{"formula": "β-Si₃N₄(0001) surface terminated with 6.0 F and 6.0 NH per nm²", "case": "ligand transfer F* + SiCl2(CH3)2 → Cl* + SiFCl(CH3)2, which hands Cl to a top Si atom (originally bonded to 3 N and 1 F), 1.50 nm^2 surface supercell", "xc": "r2SCAN+rVV10", "Bader charge of the reacting F atom at the transition state [e]": -0.92, "Bader charge of the reacting Cl atom at the transition state [e]": -0.73}
{"formula": "GaF₃(01-12) (5-fold-coordinated site)", "case": "ligand transfer F* + HCOOH → HCOO* + HF, which hands HCOO to a top Ga atom (originally bonded to 5 F), 2.01 nm^2 surface supercell", "xc": "r2SCAN+rVV10", "Bader charge of the reacting F atom at the transition state [e]": -0.74, "Bader charge of the reacting H atom at the transition state [e]": 0.73}
{"formula": "(100) facet of LiF", "case": "ligand transfer F* + BFCl2 → Cl* + BF2Cl, which hands Cl to a top Li atom (originally bonded to 5 F), 1.18 nm^2 surface supercell", "xc": "r2SCAN+rVV10", "remark": "the saddle covers only a later part of the step", "Bader charge of the reacting F atom at the transition state [e]": -0.88, "Bader charge of the reacting B atom at the transition state [e]": 2.32, "Bader charge of the reacting Cl atom at the transition state [e]": -0.76}
{"formula": "(0001) facet of LaF₃", "case": "ligand transfer F* + Al(CH3)3 → CH3* + AlF(CH3)2, which hands CH3 to a top La atom (originally bonded to 9 F; already with 2 CH3 in place of as many F), 1.33 nm^2 surface supercell", "xc": "r2SCAN+rVV10", "Bader charge of the reacting F atom at the transition state [e]": -0.89, "Bader charge of the reacting Al atom at the transition state [e]": 2.42, "Bader charge of the reacting C atom at the transition state [e]": -0.44}